Simulation summary

[ωB97M-V/SMD//B3LYP-D4] the aqueous oxidation of the Si-H bond of Si(SiH3)2F-H (a cluster model of silicon) by H2O2 with F⁻, 3 further explicit waters, etchant at 1 mol/L, its parts already together, multistep oxidation (remark: this method missed its lab check): Gibbs free energy barrier at 25 °C (largest rise from the reactants or any preceding minimum, including off-path minima) = 84.0 kJ mol⁻¹, per-bond log10 TST rate (rate in s⁻¹) for 1 M preassociated etchant at T = 25 °C = -1.9